Hf₃TaCN₃ (#47) by LDA → formation enthalpy -1.91 eV per atom
HfPtGa (#187) by PBEsol → formation enthalpy -0.89 eV per atom
Rb₃La₃S₃Te₂Se (#8) by BEEF-vdW → formation enthalpy -1.80 eV per atom
BeHg₃Te₄ (#115) by PBEsol+D3(BJ) → formation enthalpy -0.07 eV per atom
NaLa₂AgTe₄ (#10) by PBEsol → formation enthalpy -1.10 eV per atom
Zr₂RuIn (#123) by PBEsol → formation enthalpy -0.44 eV per atom
Fe₂PbO₄ (#227) by r2SCAN (remark: not the ground state) → formation enthalpy -1.37 eV per atom
BaCa2Sb2 (P-3m1) by PBEsol → formation enthalpy -1.06 eV per atom
Al7PAs5Sb (R3m) by PET-OMat-S (machine-learned potential) → formation enthalpy -0.43 eV per atom
Sr₂AuAs (#160) by PBEsol → formation enthalpy -0.81 eV per atom
BaGe₂O₅ (#15) by r2SCAN → formation enthalpy -2.16 eV per atom
BeZnSnPbSb₄ (#82) by HSE06 → formation enthalpy -0.03 eV per atom
TiTaNbMo₃ (#35) by PBEsol → formation enthalpy -0.08 eV per atom
PdPtH₆ (#148) by LDA (remark: doubtful: it includes the strain energy of another functional's geometry) → formation enthalpy -0.06 eV per atom
full-Heusler MnRh₂Sn by optPBE-vdW → formation enthalpy -0.38 eV per atom
BaSrZn₄ (#191) by rMS-RPBEl (remark: doubtful: it includes the strain energy of another functional's geometry) → formation enthalpy -0.17 eV per atom